Computed values

formula, case, functional, remark, largest displacement of any substrate atom when the HF fragment breaks free of the surface [Å]
"α-cristobalite SiO2(101) with 4.9 F per nm², then modified (added HF: 4.9 per nm²)", "recoil ejection of HF from the surface, kick along the outward normal to the group HF as a whole, which has no covalent bonds to the surface and whose F lies 1.21 Å below the highest atom, 1.63 nm² cell at 0 K, one trajectory after a recoil of 1.106 eV", r2SCAN molecular dynamics, "may be off, as the trajectory didn't conserve energy well", 0.67